Crystal & Symmetry & Case & Functional & ΔE_sub [eV] \\
\hline
defect stannite zinc gallium selenide & - & substitutional Si on the Ga site, 1 of 10 replaced & DFT (PBEsol) & 1.64 \\
FeGa & R-3m & substitutional Au on the Fe site (site 1 of 3), 1 of 13 replaced & MACE-MPA-0 (machine-learned potential) & 1.34 \\
Ba2Cu2Cd2S5 & C2/m & Ag substituting for Cu, 1 in 6 & DFT (r2SCAN) & 0.13 \\
Sr3MgP & Pm-3m & Sb substituting for P, 1 in 8 & DFT (r2SCAN) & 1.07 \\